1. Al1 Fe2 Mn1 (space group P4mm): DFT-r2SCAN EFG V_zz (Mn) -0.41 ×10²¹ V/m², (V_xx − V_yy)/V_zz at the Mn site 0.00, Mn NQCC (absolute value) 3.26 MHz, highest ν_NQR(Mn) 0.978 MHz, EFG V_zz (Al) -0.82 ×10²¹ V/m², (V_xx − V_yy)/V_zz at the Al site 0.00
2. Br6 K1 Na5 (space group C2/m): r2SCAN+rVV10 shifted to the HSE06 gap static index of refraction (electronic only) 1.68, high-frequency dielectric constant ε_∞ 2.81, refractive index at 589 nm 1.70, birefringence Δn at long wavelengths 0.000, double refraction for 589 nm light 0.000, Abbe number V_d 37
3. Li4 P4 Ra3 (space group Immm): DFT-r2SCAN effective mass of electrons 0.51 m₀
4. Al4 Ga1 Pt1 (space group I4_1/amd): DFT-r2SCAN occupation n_3p per Al atom 2.0, E_F-referenced center of mass of the occupied Al 3p partial DOS -4.06 eV
5. Co2CrIn Heusler alloy: DFT-r2SCAN interband contribution to ε_2 at 0.5 eV 39, interband contribution to ε_2 at 0.75 eV 34, interband contribution to ε_2 at 1 eV 30, interband contribution to ε_2 at 1.25 eV 24, interband contribution to ε_2 at 1.5 eV 24, interband contribution to ε_2 at 2 eV 20
6. F6 K4 Ni1 (space group R-3c): r2SCAN+U EFG V_zz (Ni) 0.061 ×10²¹ V/m², (V_xx − V_yy)/V_zz at the Ni site 0.00, Ni NQCC (absolute value) 0.237 MHz, highest ν_NQR(Ni) 0.119 MHz, EFG V_zz (F) 5.78 ×10²¹ V/m², (V_xx − V_yy)/V_zz at the F site 0.13
7. Sr2ZnP (space group Amm2): r2SCAN+rVV10 wavelength of the reflectance dip 400 nm, reflectivity at the dip 30 %
8. F4 Mo1 (space group Fmmm): DFT-HSE06 maximum absolute site-projected moment within Mo spheres 1.02 Bohr magnetons
9. As2 Bi1 La6 Sb3 (space group C2/m): r2SCAN+rVV10 E_F-referenced center of mass of the occupied Bi 6p partial DOS -1.57 eV, occupation n_5s per Sb atom 1.5, E_F-referenced center of mass of the occupied Sb 5s partial DOS -8.40 eV, occupation n_5p per Sb atom 3.8, E_F-referenced center of mass of the occupied Sb 5p partial DOS -1.58 eV, occupation n_4s per As atom 1.5
10. Mg2Cr2O7 (space group C2/m): r2SCAN+U spin splitting between the valence band edges 1.31 eV, fully spin-polarised energy range at the bottom of the conduction band 1.28 eV
11. As4 K7 Ta1 (space group Pmn2_1): r2SCAN+rVV10 occupation n_3p per K atom 6.0, DOS-weighted average of E − E_VBM over occupied K 3p states -14.57 eV, occupation n_5d per Ta atom 3.8, occupation n_4s per As atom 1.7, DOS-weighted average of E − E_VBM over occupied As 4s states -9.23 eV, occupation n_4p per As atom 4.5
12. Ag1 Co1 Zn2 (space group P4/mmm): DFT-r2SCAN partial DOS of Co 3d states at E_F per eV and Co atom 0.47, partial DOS of Ag 4d states at E_F per eV and Ag atom 0.029, partial DOS of Zn 3d states at E_F per eV and Zn atom 0.010
13. B2 Li3 Lu1 O6 (space group P2_1/c): DFT-r2SCAN effective hole mass along a direction 5° from the a axis 1.6 m₀, hole effective mass m_h* at 5° from the (001) normal 3.3 m₀, m*_h,b 6.1 m₀
14. Y4NiBi (space group P21/m): DFT-r2SCAN Ni local moment -0.03 Bohr magnetons
15. Ba1 Pt2 Si4 (space group I4/mmm): DFT-r2SCAN ρ 7.11 g/cc
16. C11H15CrN2O10 (space group C2/c): r2SCAN+rVV10 H–O nearest-neighbor distance 0.99 Å, N–H nearest-neighbor distance 1.02 Å, H–C nearest-neighbor distance 1.08 Å, C–O nearest-neighbor distance 1.23 Å, N–C nearest-neighbor distance 1.34 Å, Cr–O nearest-neighbor distance 1.95 Å
17. Cl1 S1 Sr1 Tl1 (space group R3m): DFT-HSE06 theoretical band gap E_g 3.54 eV
18. Ba1 O8 S2 Sn1 (space group P-3): DFT-r2SCAN effective mass of electrons 2.10 m₀
19. C8H6Cl2Cu2N4 (space group P2_1/c): r2SCAN+rVV10 occupation n_3d per Cu atom 9.6, DOS-weighted average of E − E_VBM over occupied Cu 3d states -0.98 eV, occupation n_2p per C atom 2.4, DOS-weighted average of E − E_VBM over occupied C 2p states -6.25 eV, occupation n_2p per N atom 3.0, DOS-weighted average of E − E_VBM over occupied N 2p states -5.84 eV
20. Si6 Ta2 W1 (space group C222): DFT-r2SCAN Bader volume averaged over Ta sites 13.5 Å³, Bader volume averaged over W sites 15.6 Å³, Bader volume averaged over Si sites 14.0 Å³
21. Ba2TaWO6 (space group Fm-3m): DFT-HSE06 maximum absolute site-projected moment within W spheres 1.31 Bohr magnetons
22. Cl12 Co1 Y7 (space group R-3): r2SCAN+rVV10 Bader partial charge averaged over Y sites 1.80 e, Bader partial charge averaged over Co sites -3.03 e, Bader partial charge averaged over Cl sites -0.80 e
23. Mo1 Sb1 Ti2 (space group P4/mmm): DFT-r2SCAN nearest-neighbour Ti–Ti distance 2.77 Å, Ti–Mo nearest-neighbor distance 2.80 Å, Ti–Sb nearest-neighbor distance 2.88 Å
24. cubic perovskite AgNiF3: r2SCAN+U rigidity modulus 36.8 GPa, Young's modulus 98.6 GPa, negative ratio of transverse to axial strain 0.34, ρ 6.03 g/cc, bulk modulus −V(∂P/∂V) 103 GPa, universal anisotropy 1.2
25. Ag6ZnGa8 (space group R-3): DFT-r2SCAN Drude plasma frequency 5.43 eV, √⟨v_F²⟩ 8.37 ×10⁵ m/s, bulk resistivity × electron mean free path 14.7 ×10⁻¹⁶ Ω m², minimum plasma frequency 4.48 eV, largest principal value of ω_p 5.85 eV, electrical resistivity times electron mean free path (ρ·λ) for transport along the best axis 12.7 ×10⁻¹⁶ Ω m²
26. Au4 Mg7 Sr3 (space group C2/m): DFT-r2SCAN Drude plasma frequency 3.97 eV, √⟨v_F²⟩ 5.18 ×10⁵ m/s, bulk resistivity × electron mean free path 18.0 ×10⁻¹⁶ Ω m², minimum plasma frequency 2.98 eV, largest principal value of ω_p 4.96 eV, electrical resistivity times electron mean free path (ρ·λ) for transport along the best axis 12.1 ×10⁻¹⁶ Ω m²
27. O4 Pt1 Ru1 (space group P2_1/c): DFT-r2SCAN atomization energy per atom with SOC 4.71 eV/atom
28. CaMn2C2 (space group Fddd): DFT-r2SCAN Bader partial charge averaged over Ca sites 1.38 e, Bader partial charge averaged over Mn sites 0.87 e, Bader partial charge averaged over C sites -1.56 e
29. At1 Li2 O6 Y1 (space group R-3): DFT-r2SCAN effective mass of electrons 1.20 m₀
30. Cu1 Ga2 Sc1 (space group Cmcm): DFT-r2SCAN Cu NQCC (absolute value) 8.57 MHz, highest ν_NQR(Cu) 4.72 MHz
31. Fe1 O4 Ta1 (space group Pnc2): r2SCAN+U VB1–VB2 splitting in the spin channel of the VBM 0.21 eV
32. F6 Ni1 Zr1 (space group R-3): r2SCAN+U Ni–F nearest-neighbor distance 2.00 Å, Zr–F nearest-neighbor distance 2.02 Å